PBEsol+DMFT predicts that tetragonal Hf2Rh2In (P4/mbm) has a maximum dynamically screened moment of a d shell in the paramagnetic state of 0.022 Bohr magnetons, a highest instantaneous on-site magnetic moment of the d electrons of 1.209 Bohr magnetons and a quasiparticle mass renormalisation of 1.036.